At the PBEsol level, IrCoNb2Si2 (#115) (superlattice with 1/1 periodicity) shows a computed band gap of 0.33 eV.
According to PBE0, CaMnO2 (P4/mmm) (1 + 1 superlattice) (remark: not the ground state) has a computed band gap of 2.76 eV.
According to HSE06, CuLaSrSTe2 (#63) has a computed band gap of 1.36 eV.
According to LDA, Al2ZnAg2Cu2Mn (#99) (superlattice with 1/1 periodicity) has a computed band gap of 0.00 eV.
At the HSE06 level, Ga3P2As (#119) shows a computed band gap of 2.18 eV.
According to AM05, RuCo3Y2Si2Ge2 (#25) (superlattice with 1/1 periodicity) has a computed band gap of 0.00 eV.
According to B1WC, Cd4Mg2S4TeSe (#8) has a computed band gap of 2.17 eV.
At the HSE06 level, NiBaS3 (#194) (remark: doubtful) shows a computed band gap of 0.68 eV.